Computed values

[DFT-r2SCAN] C in Fd-3m, interstitial C next to interstitial H, charge +1 (remark: such values missed their lab check): initial-state C 1s binding-energy shift from the perfect crystal (one atom 3.3 Å from the defect's centre) = 1.10 eV, initial-state C 1s binding-energy shift from the perfect crystal (one atom 3.5 Å from the defect's centre) = 1.06 eV
[DFT-r2SCAN] 4H-SiC in P63mc, Si on C's site next to a vacancy of C, 4H polytype, charge +2, on the C site with 4 Si at 1.89 Å (remark: such values missed their lab check): initial-state C 1s binding-energy shift from the perfect crystal (one atom 2.7 Å from the defect's centre, the lower in value of 2 sorts there) = 0.98 eV, initial-state C 1s binding-energy shift from the perfect crystal (one atom 2.7 Å from the defect's centre, the higher in value of 2 sorts there) = 1.07 eV, initial-state C 1s binding-energy shift from the perfect crystal (one atom 2.8 Å from the defect's centre) = 1.03 eV, initial-state C 1s binding-energy shift from the perfect crystal (mean over 2 atoms 3.4 Å from the defect's centre) = 1.15 eV, initial-state C 1s binding-energy shift from the perfect crystal (mean over 2 atoms 4.0 Å from the defect's centre) = 1.10 eV, initial-state C 1s binding-energy shift from the perfect crystal (one atom 4.5 Å from the defect's centre) = 0.99 eV